Simulation summary

optB86b-vdW predicts that a tetragonal PbCsCl2Br(101) slab in P4/mbm, no. 127 (d_slab = 9.4 Å) has a valence band maximum below the vacuum level of 6.0 eV.
HSE06+D3(BJ) gives a sheet of YInSe3 in P3m1 (1 layer) (remark: doubtful) a valence band maximum below the vacuum level of 7.4 eV.
HSE06 gives the (100) surface of Sr5O4 in I4/m (8.2 Å film) a valence band maximum below the vacuum level of 1.5 eV.
r2SCAN predicts that a monoclinic ZnLiNaSe2(110) slab in C2/m, no. 12 (d_slab = 7.6 Å) has a valence band maximum below the vacuum level of 5.5 eV.
HSE06 gives a tetragonal LiNaTe(100) slab in P4/nmm, no. 129 (d_slab = 6.7 Å) a valence band maximum below the vacuum level of 5.1 eV.
PBEsol predicts that a tetragonal ReCsO4(001) slab in I41/amd, no. 141 (d_slab = 11.0 Å) has a valence band maximum below the vacuum level of 7.4 eV.
r2SCAN predicts that a monoclinic Al3InP2As2(010) slab in Cm, no. 8 (d_slab = 10.0 Å) has a valence band maximum below the vacuum level of 5.7 eV.
r2SCAN gives a tetragonal AgK4Cl5(100) slab in I4, no. 79 (d_slab = 14.3 Å) a valence band maximum below the vacuum level of 5.3 eV.